First-principles data

We ran MS-B86bl on Ru3RhAl4 (100) (I4/mmm) (10.5 Å slab) (remark: doubtful) and found that its density of states within about 0.2 eV of the Fermi energy is 0.672 states/eV per atom.
When CoAg3Zn4 (110) (P4/mmm) (4.0 Å slab) is calculated with DFT-r2SCAN, the density of states within about 0.2 eV of the Fermi energy is 0.338 states/eV per atom, the spin polarisation near the Fermi level is -8.03 % and the maximum local spin moment is 1.921 μ_B.
When a (001)-oriented surface of PuSb (plutonium monoantimonide) (Fm-3m) (6.2 Å slab) is calculated with DFT-PBEsol, the density of states within about 0.2 eV of the Fermi energy is 5.059 states/eV per atom, the spin polarisation near the Fermi level is 96.61 % and the maximum local spin moment is 4.949 μ_B.
We ran HSE03+SOC on Rb2TaF2Br4 (C2/m) and found that its density of states within about 0.2 eV of the Fermi energy is 0.483 states/eV per atom.
When Ti4C2PSe (11-20) (P-6m2) (8.0 Å slab) is calculated with DFT-PBEsol, the density of states within about 0.2 eV of the Fermi energy is 0.474 states/eV per atom.
We ran rVV10 on the (001) surface of Ta4SiSe8 (F-43m) (5.2 Å film) and found that its density of states within about 0.2 eV of the Fermi energy is 0.631 states/eV per atom.
We ran DFT-HSE06 on ordered CoIn0.2Al0.8 (P4/mmm) and found that its density of states within about 0.2 eV of the Fermi energy is 0.246 states/eV per atom.
When Ta2CN (110) (Cmc2_1) (12.4 Å slab) is calculated with DFT-PBEsol, the density of states within about 0.2 eV of the Fermi energy is 0.487 states/eV per atom.
When AuAg2In (100) (I-4m2) (4.2 Å slab) is calculated with DFT-HSE06 (remark: doubtful), the density of states within about 0.2 eV of the Fermi energy is 0.255 states/eV per atom.
When a (100) thin film of SrPdAl3 (approx. thickness 13 Å, Mg instead of the outermost Al) is calculated with DFT-PBEsol, the density of states within about 0.2 eV of the Fermi energy is 0.510 states/eV per atom.
When Rh5Ni4 (I4/mmm) is calculated with DFT-HSE06, the density of states within about 0.2 eV of the Fermi energy is 0.380 states/eV per atom, the spin polarisation near the Fermi level is -29.11 % and the maximum local spin moment is 1.242 μ_B.
We ran MVS on MgIr8 (100) (I4/mmm) (8.2 Å slab) and found that its density of states within about 0.2 eV of the Fermi energy is 1.079 states/eV per atom.
When ScPd4Ga2Al (R-3m) is calculated with rev-vdW-DF2, the density of states within about 0.2 eV of the Fermi energy is 0.422 states/eV per atom.
When GeSi3C3Sn (Amm2) is calculated with DFT-HSE06, the density of states within about 0.2 eV of the Fermi energy is 0.066 states/eV per atom.
We ran r²SCAN+D3(BJ) on Hf2TiSe4Te2 (Cm) and found that its density of states within about 0.2 eV of the Fermi energy is 0.203 states/eV per atom.
When ScRhCuAl (110) (F-43m) (6.5 Å slab) is calculated with DFT-r2SCAN, the density of states within about 0.2 eV of the Fermi energy is 0.577 states/eV per atom.
When CoCuInBi (110) (Pmc2_1) (16.1 Å slab) is calculated with DFT-PBEsol, the density of states within about 0.2 eV of the Fermi energy is 0.729 states/eV per atom, the spin polarisation near the Fermi level is -27.88 % and the maximum local spin moment is 1.260 μ_B.
We ran DFT-HSE06 on Ag4Sn2Se5 (10-11) (R-3m) (3.6 Å slab) and found that its density of states within about 0.2 eV of the Fermi energy is 0.482 states/eV per atom.
When LaNiGa3 (100) (I-4m2) (8.4 Å slab) is calculated with DFT-r2SCAN, the density of states within about 0.2 eV of the Fermi energy is 0.463 states/eV per atom.
We ran HSE06+D3(BJ) on InAlTe3 (R3m) and found that its density of states within about 0.2 eV of the Fermi energy is 0.156 states/eV per atom.
When Pt4NiGa (Cmmm) is calculated with PBEsol+SOC, the density of states within about 0.2 eV of the Fermi energy is 0.962 states/eV per atom, the maximum local spin moment is 0.224 μ_B and the largest magnitude of the atomic orbital moment μL is 0.011 μ_B.
We ran DFT-r2SCAN on Ru5Rh (010) (Cm) (8.1 Å slab) and found that its density of states within about 0.2 eV of the Fermi energy is 1.415 states/eV per atom.
When Sc2TiRu3Si3 (Amm2) is calculated with r²SCAN+rVV10, the density of states within about 0.2 eV of the Fermi energy is 0.328 states/eV per atom.
We ran DFT-HSE06 on RhPd4Zn5 (101) (P4/mmm) (8.9 Å slab) and found that its density of states within about 0.2 eV of the Fermi energy is 0.263 states/eV per atom.